1. In2PbO5 (No. 63): r²SCAN+rVV10 net magnetization 0.0 μB/atom
2. Fe8O9 (No. 1): r²SCAN+U net magnetization 0.0 μB/atom
3. Mn2Fe3Ge (P2/c): r2SCAN net magnetization 0.0 μB/atom
4. SrIr2GaSi (I4mm): r2SCAN net magnetization 0.0 μB/atom
5. Zr3Sc5N8 (No. 166): r2SCAN net magnetization 0.0 μB/atom
6. GaCo2 (No. 63): r2SCAN net magnetization 1.0 μB/atom
7. Br3Cl (No. 38): rev-vdW-DF2 net magnetization 0.0 μB/atom
8. Mg3BaSi4O12 (No. 5): r2SCAN net magnetization 0.0 μB/atom
9. antifluorite Rb2Te (Fm-3m): r²SCAN+rVV10 net magnetization 0.0 μB/atom
10. AuCu3-type In3Sc: r2SCAN net magnetization 0.0 μB/atom
11. Zn2GeS4 (I-42m): HSE06 net magnetization 0.0 μB/atom
12. Ti8N5 (No. 166): r2SCAN net magnetization 0.0 μB/atom